{"compound": "tetragonal La₃Mn₂Si₂N₃", "space_group": "I4/mmm", "method": "DFT-r2SCAN", "La 5d PDOS at EF (states/eV/La atom)": 0.14, "La 4f PDOS at EF (states/eV/La atom)": 0.020, "Mn 3d PDOS at EF (states/eV/Mn atom)": 0.39, "Si 3p PDOS at EF (states/eV/Si atom)": 0.14, "N 2p PDOS at EF (states/eV/N atom)": 0.029}
{"compound": "Cu6ZnGa2", "space_group": "C2/m", "method": "DFT-r2SCAN", "Cu 3d PDOS at EF (states/eV/Cu atom)": 0.082, "Zn 3d PDOS at EF (states/eV/Zn atom)": 0.008, "Ga 4s PDOS at EF (states/eV/Ga atom)": 0.077, "Ga 4p PDOS at EF (states/eV/Ga atom)": 0.37}
{"compound": "orthorhombic Sr₃LaMn₄O₁₂", "space_group": "Pmm2", "method": "r2SCAN+U", "Sr 4d PDOS at EF (states/eV/Sr atom)": 0.001, "La 5d PDOS at EF (states/eV/La atom)": 0.002, "La 4f PDOS at EF (states/eV/La atom)": 0.001, "Mn 3d PDOS at EF (states/eV/Mn atom)": 0.31, "O 2p PDOS at EF (states/eV/O atom)": 0.045}
{"compound": "monoclinic Pd₄BiAs", "space_group": "P2₁/m", "method": "DFT-r2SCAN", "Pd 4d PDOS at EF (states/eV/Pd atom)": 0.32, "Bi 6s PDOS at EF (states/eV/Bi atom)": 0.12, "Bi 6p PDOS at EF (states/eV/Bi atom)": 0.39, "As 4s PDOS at EF (states/eV/As atom)": 0.081, "As 4p PDOS at EF (states/eV/As atom)": 0.52}
{"compound": "Ce3RuSn6", "space_group": "Cmcm", "method": "DFT-r2SCAN", "Ce 5d PDOS at EF (states/eV/Ce atom)": 0.49, "Ce 4f PDOS at EF (states/eV/Ce atom)": 0.60, "Ru 4d PDOS at EF (states/eV/Ru atom)": 0.85, "Sn 5s PDOS at EF (states/eV/Sn atom)": 0.038, "Sn 5p PDOS at EF (states/eV/Sn atom)": 0.28}
{"compound": "BaMg3Pd", "space_group": "Pm-3m", "method": "DFT-r2SCAN", "Ba 5d PDOS at EF (states/eV/Ba atom)": 1.45, "Pd 4d PDOS at EF (states/eV/Pd atom)": 0.085}
{"compound": "tetragonal HfAuGe₂", "space_group": "P4/nmm", "method": "DFT-r2SCAN", "Hf 5d PDOS at EF (states/eV/Hf atom)": 0.62, "Au 5d PDOS at EF (states/eV/Au atom)": 0.13, "Ge 4s PDOS at EF (states/eV/Ge atom)": 0.027, "Ge 4p PDOS at EF (states/eV/Ge atom)": 0.26}
{"compound": "orthorhombic Eu₂RuRh₄B₄", "space_group": "Fmmm", "method": "DFT-r2SCAN", "Eu 5d PDOS at EF (states/eV/Eu atom)": 0.19, "Eu 4f PDOS at EF (states/eV/Eu atom)": 1.68, "Ru 4d PDOS at EF (states/eV/Ru atom)": 0.67, "Rh 4d PDOS at EF (states/eV/Rh atom)": 0.35, "B 2p PDOS at EF (states/eV/B atom)": 0.21}
{"compound": "orthorhombic ZrAlSi", "space_group": "Cmcm", "method": "DFT-r2SCAN", "Zr 4d PDOS at EF (states/eV/Zr atom)": 0.88, "Al 3p PDOS at EF (states/eV/Al atom)": 0.15, "Si 3p PDOS at EF (states/eV/Si atom)": 0.14}
{"compound": "Sr3LaMg8", "space_group": "R3m", "method": "DFT-r2SCAN", "Sr 4d PDOS at EF (states/eV/Sr atom)": 1.10, "La 5d PDOS at EF (states/eV/La atom)": 1.74, "La 4f PDOS at EF (states/eV/La atom)": 0.15}
{"compound": "monoclinic RhV₃Te₈", "space_group": "C2/m", "method": "r2SCAN+rVV10", "Rh 4d PDOS at EF (states/eV/Rh atom)": 0.18, "V 3d PDOS at EF (states/eV/V atom)": 0.71, "Te 5s PDOS at EF (states/eV/Te atom)": 0.006, "Te 5p PDOS at EF (states/eV/Te atom)": 0.24}
{"compound": "orthorhombic Ti₇Zn₂In₃", "space_group": "Fmmm", "method": "DFT-r2SCAN", "Ti 3d PDOS at EF (states/eV/Ti atom)": 0.75, "Zn 3d PDOS at EF (states/eV/Zn atom)": 0.013, "In 5s PDOS at EF (states/eV/In atom)": 0.010, "In 5p PDOS at EF (states/eV/In atom)": 0.18}
{"compound": "AgZn", "space_group": "I41/amd", "method": "DFT-r2SCAN", "Ag 4d PDOS at EF (states/eV/Ag atom)": 0.027, "Zn 3d PDOS at EF (states/eV/Zn atom)": 0.004}
{"compound": "SrPdAuIn2", "space_group": "P4/nmm", "method": "DFT-r2SCAN", "Sr 4d PDOS at EF (states/eV/Sr atom)": 0.44, "Pd 4d PDOS at EF (states/eV/Pd atom)": 0.21, "Au 5d PDOS at EF (states/eV/Au atom)": 0.083, "In 5s PDOS at EF (states/eV/In atom)": 0.055, "In 5p PDOS at EF (states/eV/In atom)": 0.58}
{"compound": "cubic NiPdCuAl", "space_group": "F-43m", "method": "DFT-r2SCAN", "Ni 3d PDOS at EF (states/eV/Ni atom)": 0.80, "Pd 4d PDOS at EF (states/eV/Pd atom)": 0.31, "Cu 3d PDOS at EF (states/eV/Cu atom)": 0.11, "Al 3p PDOS at EF (states/eV/Al atom)": 0.46}
{"compound": "TmNi4P2", "space_group": "P42/mnm", "method": "DFT-r2SCAN", "Tm 5d PDOS at EF (states/eV/Tm atom)": 0.50, "Ni 3d PDOS at EF (states/eV/Ni atom)": 0.81, "P 3p PDOS at EF (states/eV/P atom)": 0.38}